DFT results

When an O atom (bonded to 1 In and 2 Ga; 3.59 Å from the defect) at interstitial H (charge -1; as a hydroxyl; nearest metals Ga at 2.3 Å, Zn at 2.6 Å, Ga at 2.7 Å, Ga at 3.0 Å and In at 3.6 Å) in low-density amorphous InGaZnO₄ (5.24 g/cm³) is calculated with HSE06 on r2SCAN geometries (remark: such values missed their lab check; a learned potential made the glass; metals trap two of the electrons, and in HSE06 such forms are almost never as stable as charge +1), the quadrupole coupling C_Q of ¹⁷O is 5.15 MHz.